{"compound": "tetragonal BaTiO3", "system": "uniaxial strain ε = +1% along [001]", "method": "DFT (PBEsol)", "lowest ω_opt(Γ) (< 0 if imaginary) [1/cm]": -89.59}
{"compound": "V3WSi8", "space_group": "Immm", "method": "MACE-MPA-0 (machine-learned potential)", "lowest ω_opt(Γ) (< 0 if imaginary) [1/cm]": 138.5}